DFT results

GGA-PBEsol run on YNbO4 (P2/c), started as P2/c finished: shortest distance from Nb to another atom = 1.858 Å